{"formula": "Ba₂Pd₂Au", "sg": "Immm, No. 71", "xc": "DFT (r2SCAN)", "ε_2 at 0.5 eV excluding the intraband (Drude) term": 19, "ε_2 at 0.75 eV excluding the intraband (Drude) term": 23, "ε_2 at 1 eV excluding the intraband (Drude) term": 22, "ε_2 at 1.25 eV excluding the intraband (Drude) term": 16, "ε_2 at 1.5 eV excluding the intraband (Drude) term": 13, "ε_2 at 2 eV excluding the intraband (Drude) term": 12}
{"formula": "Zr5ZnAs3", "sg": "P63/mcm", "xc": "DFT (r2SCAN)", "ε_2 at 3 eV excluding the intraband (Drude) term": 12, "ε_2 at 5 eV excluding the intraband (Drude) term": 11}
{"formula": "MgZn2-type TmTc₂", "xc": "DFT (r2SCAN)", "ε_2 at 0.5 eV excluding the intraband (Drude) term": 93, "ε_2 at 0.75 eV excluding the intraband (Drude) term": 82, "ε_2 at 1 eV excluding the intraband (Drude) term": 66, "ε_2 at 1.25 eV excluding the intraband (Drude) term": 49, "ε_2 at 1.5 eV excluding the intraband (Drude) term": 43, "ε_2 at 2 eV excluding the intraband (Drude) term": 28}
{"formula": "Ti₂NiGa", "sg": "P4/mmm, No. 123", "xc": "DFT (r2SCAN)", "ε_2 at 3 eV excluding the intraband (Drude) term": 18, "ε_2 at 5 eV excluding the intraband (Drude) term": 11}